Computed values

compound	case	method	remark	energy change on adsorption of the intact molecule (negative if bound) [eV]
bare W(110)	tetrakis(tert-butoxo)hafnium adsorbed on a full inhibitor layer of butylphosphonic acid (bound by BuPO3H2 → PC4H10O3* + ½ H2; 5.4 per nm²), less one molecule per cell,, 1.48 nm² cell	rev-vdW-DF2//r2SCAN+rVV10	not checked against measurements; the reference layer relaxed to a lower form	-0.68